First-principles data

Q: What does r²SCAN+rVV10 give for antipolar orthorhombic (Pbca) ZrO2 with Sr on 6.25% of the cation sites and compensating vacancies on 3.12% of the O sites (clamped to the polar phase's (111) plane at 0% biaxial strain, in its own lowest orientation, one quasi-random Zr30Sr2O62 cell)?
A: The Bader charge of Sr (average) is 1.61 e, the Bader charge of Zr (average) is 2.68 e and the Bader charge of O (average) is -1.35 e.